Simulation summary

Crystal & Symmetry & Method & Number density of carriers of each sign without doping at 900 K [cm^-3] \\
\hline
α-ZrNI & Pmmn & HSE06+SOC & 2.2e+14 \\